DFT results

We ran r²SCAN on alpha-Ga₄GeO₈ and found that its distance from oxygen to the closest atom in its first coordination shell is 1.826 Å and its first-shell O bond distance (max.) is 2.080 Å. We ran HSE06@PBE on magnesium cadmium telluride (MgCdTe₂) [P3m1] (under 8 GPa) and found that its calculated band gap is 2.65 eV. When barium nitride (BaN₂) [C2/c] (-3.6% axial strain in the [100] direction) is calculated with SCAN, the density of states within about 0.2 eV of the Fermi energy is 0.489 states/eV per atom. When molybdenum cobalt silicide (MoCoSi) [F4̄3m] is calculated with PET-OMat-S (machine-learned potential), the V/N is 14.2 Å^3/atom.